Simulation summary

ZrPtGe(001)/SiC(110) (F-43m) interface
functional: r2SCAN+rVV10
d_min (film–substrate): 2.05 Å
interface dipole Δ: -0.60 eV

Y₂BiO₂(101)/GdTaO₄(001) interface
functional: r2SCAN+rVV10
d_min (film–substrate): 1.99 Å
interface dipole Δ: -0.94 eV

TiW(111) [bcc (111)]/MgSiAs₂(100) interface
functional: r2SCAN+rVV10
d_min (film–substrate): 2.41 Å
interface dipole Δ: -1.20 eV

TaC(100)/Cs₂O(0001) interface
functional: r2SCAN+rVV10
d_min (film–substrate): 3.50 Å
interface dipole Δ: 2.00 eV